{"compound": "SiH3(NMe2) adsorbed on Ir(111), with a quarter layer of O in fcc hollows (2×2)", "system": "molecular adsorption, coverage 0.98 nm⁻²", "method": "rev-vdW-DF2", "remark": "at best metastable, as a reacted form is lower in r2SCAN+rVV10", "shortest adsorbate–surface N–Ir distance [angstrom]": 2.31}